Calculated properties

Calculations on the gas-phase dissociative electron attachment e⁻ + MoO2Cl2(NHMe2) → MoO2Cl2⁻ + HNMe2 with ωB97M-V//ωB97X-D3(BJ) (remark: not checked against measurements) yield a thermochemical threshold at 0 K of -1.85 eV.

Calculations on the gas-phase dissociative electron attachment e⁻ + AlMe(OH)2 → Al(OH)2 + CH3⁻ with r²SCAN-D4//ωB97X-D3(BJ) (remark: not checked against measurements) yield a thermochemical threshold at 0 K of 3.42 eV.

Calculations on the gas-phase ion-pair dissociation e⁻ + GeCl<sub>3</sub>(OCH<sub>2</sub>CF<sub>3</sub>) → GeCl<sub>2</sub>(OCH<sub>2</sub>CF<sub>3</sub>)⁺ (rearranged) + Cl⁻ + e⁻ with B2GP-PLYP-D3(BJ)//ωB97X-D3(BJ) (remark: not checked against measurements) yield a thermochemical threshold at 0 K of 8.25 eV.

With ωB97M-V//ωB97X-D3(BJ), we obtain for the gas-phase dissociative ionization e⁻ + CuCp(py) → CuCp⁺ + pyridine + 2 e⁻ (py: pyridine) (remark: not checked against measurements) a thermochemical threshold at 0 K of 9.04 eV.

With ωB97M-V//ωB97X-D3(BJ), we obtain for the gas-phase dissociative ionization e⁻ + TaF4(SMe) → TaF3(SMe)⁺ + F + 2 e⁻ (remark: not checked against measurements) a thermochemical threshold at 0 K of 12.92 eV.

Calculations on the gas-phase dissociative electron attachment e⁻ + NHtBu → NtBu + H⁻ (parent molecule: tert-butylaminyl radical) with PBE0-D3(BJ)//ωB97X-D3(BJ) (remark: not checked against measurements) yield a thermochemical threshold at 0 K of 2.98 eV.

With B2GP-PLYP-D3(BJ)//ωB97X-D3(BJ), we obtain for the gas-phase dissociative ionization e⁻ + WCl5(SMe) → WCl4(SMe) + Cl⁺ + 2 e⁻ (remark: not checked against measurements) a thermochemical threshold at 0 K of 14.98 eV.

Calculations on the gas-phase dissociative ionization e⁻ + ZrCpF → ZrF + Cp⁺ + 2 e⁻ with B2GP-PLYP-D3(BJ)//ωB97X-D3(BJ) (remark: not checked against measurements; a ground state's spin is unsure; spin-contaminated) yield a thermochemical threshold at 0 K of 13.01 eV.

Calculations on the gas-phase dissociative ionization e⁻ + Li(O2CH) → Li + O2CH⁺ (rearranged) + 2 e⁻ with ωB97M-V//ωB97X-D3(BJ) (remark: not checked against measurements) yield a thermochemical threshold at 0 K of 12.84 eV.

Calculations on the gas-phase dissociative ionization e⁻ + ZnCl(Me-amd) → Zn(Me-amd)⁺ + Cl + 2 e⁻ (Me-amd: N,N'-dimethylacetamidinato) with PBE0-D3(BJ)//ωB97X-D3(BJ) (remark: not checked against measurements) yield a thermochemical threshold at 0 K of 11.18 eV.

With B2GP-PLYP-D3(BJ)//ωB97X-D3(BJ), we obtain for the gas-phase DEA reaction SnFCl + e⁻ → SnCl + F⁻ (remark: not checked against measurements) a thermochemical threshold at 0 K of 1.71 eV.

Calculations on the gas-phase reaction e + PtO(OH) → OH⁺ + PtO + 2e with CCSD(T)//ωB97X-D3(BJ) (remark: not checked against measurements; some of this molecule's thresholds have a large triples correction; spin-contaminated) yield a thermochemical threshold at 0 K of 16.39 eV.

With PBE0-D3(BJ)//ωB97X-D3(BJ), we obtain for the gas-phase dissociative ionization e⁻ + MoCl(OEt) → Mo(OEt) + Cl⁺ + 2 e⁻ (remark: not checked against measurements) a thermochemical threshold at 0 K of 17.27 eV.

Calculations on the gas-phase dissociative electron attachment e⁻ + ZrCl3(NH2) → ZrCl3 + NH2⁻ with ωB97M-V//ωB97X-D3(BJ) (remark: not checked against measurements) yield a thermochemical threshold at 0 K of 3.56 eV.

Calculations on the gas-phase ion-pair formation e⁻ + WF3(OH) → WF3⁺ + OH⁻ + e⁻ with CCSD(T)//ωB97X-D3(BJ) (remark: not checked against measurements; a ground state's spin is unsure) yield a thermochemical threshold at 0 K of 11.33 eV.

With r²SCAN-D4//ωB97X-D3(BJ), we obtain for the electron-attachment-induced fragmentation of vapor-phase GaHFCl into GaFCl⁻ and neutral H (remark: not checked against measurements) a thermochemical threshold at 0 K of 0.35 eV.